DFT results

Task: estimate the PET-OMat-S (machine-learned potential) result for intermetallic InAuNiSn [P3m1].
Answer: shear modulus (Hill average) 28.82 GPa, Young's modulus (Hill average) 77.74 GPa, elastic constant C11 111.5 GPa, elastic constant C12 75.03 GPa, elastic constant C13 58.73 GPa and elastic constant C33 168.6 GPa

Q: What does PET-OMat-S (machine-learned potential) give for Nd2Au2GaBi [P-6m2]?
A: The shear modulus (Hill average) is 31.60 GPa, the Young's modulus (Hill average) is 81.87 GPa, the elastic constant C11 is 135.7 GPa, the elastic constant C12 is 67.65 GPa, the elastic constant C13 is 43.58 GPa and the elastic constant C33 is 68.75 GPa.

Q: What does r2SCAN give for K2ReI6 [Fm-3m] (remark: not the ground state)?
A: The shear modulus (Hill average) is 5.65 GPa, the Young's modulus (Hill average) is 14.70 GPa, the elastic constant C11 is 17.18 GPa, the elastic constant C12 is 9.93 GPa, the elastic constant C44 is 7.61 GPa and the largest spin moment on one atom is 2.519 μB.

Q: What does MACE-MPA-0 (machine-learned potential) give for FeCoB2 (iron cobalt boride) [I-4m2]?
A: The shear modulus (Hill average) is 144.2 GPa, the Young's modulus (Hill average) is 360.7 GPa, the elastic constant C11 is 337.3 GPa, the elastic constant C12 is 205.3 GPa, the elastic constant C13 is 163.7 GPa and the elastic constant C33 is 439.4 GPa.